Computed values

We ran r²SCAN+rVV10 on AuTlSe [P6₃/mmc, no. 194] and found that its G is 15 GPa and its E-modulus is 41 GPa.
When EuRh4As3 [P4/mmm] is calculated with r2SCAN meta-GGA, the G is 45 GPa and the E-modulus is 119 GPa.
We ran r2SCAN meta-GGA on double perovskite TaScBa₂O₆ and found that its G is 103 GPa and its E-modulus is 255 GPa.
We ran r²SCAN+rVV10 on BaSbO2(OH)3 [P-1] and found that its G is 28 GPa and its E-modulus is 72 GPa.